Q: What does PET-OMAD-S (machine-learned potential) give for orthorhombic Zr4CN (space group Cmmm) (+1% (010) biaxial strain)?
A: The volume is 16 Å³/atom.

Task: estimate the DFT-HSE06 result for RuPdAs (space group F-43m).
Answer: density of states within about 0.2 eV of the Fermi level 0.347 states/eV per atom, mean Fermi velocity 8.179 10⁵ m/s, shear modulus (Hill average) 77.30 GPa, Young's modulus (Hill average) 206.0 GPa, elastic constant C11 364.2 GPa and elastic constant C12 125.1 GPa